Computed values

Task: estimate the PBEsol on HSE06 geometries result for an O vacancy with added 2 H (charge +2; 1.3 Å into the amorphous SiO2 from the interface at the Si face (0001) of 4H-SiC; nearest its centre are Si at 1.4 Å, H at 1.6 Å and O at 1.7 Å) in a stack of nitrided SiO2 on the polar faces of 4H-SiC (remark: atoms' shifts narrowly missed their lab check; one small model of the interface).
Answer: change in initial-state O 1s binding energy caused by the defect at one atom 4.2 Å from its centre 0.43 eV, change in initial-state C 1s binding energy caused by the defect at one atom 4.2 Å from its centre 0.66 eV, change in initial-state O 1s binding energy caused by the defect at one atom 4.5 Å from its centre 0.68 eV, change in initial-state Si 2p binding energy caused by the defect at one atom 5.4 Å from its centre 0.43 eV, change in initial-state O 1s binding energy caused by the defect at one atom 5.4 Å from its centre 0.43 eV and change in initial-state O 1s binding energy caused by the defect at one atom 5.6 Å from its centre 0.49 eV